Formula & Case & Functional & Remark & Co 2p3/2 CLS relative to the substrate component [eV] \\
\hline
pristine Co(0001) & surface Co atom (bonded to 9 Co, and to O of the adsorbate; level with the adsorbate-free surface's top heavy atom; one of 3 alike) beside reacted SOCl2 (split into S (on Co), O (on Co) and 2 × Cl (on Co)), adsorbate coverage of 1.19 per nm² & RPBE ΔSCF on r2SCAN+rVV10 geometries & other products may be lower; about the mean of a spin-split line & 0.02 \\